[DFT (r2SCAN)] MgHfZnIn (Pmmm): permittivity at 633 nm (ε1) = 3.7, permittivity at 633 nm (ε2) = 20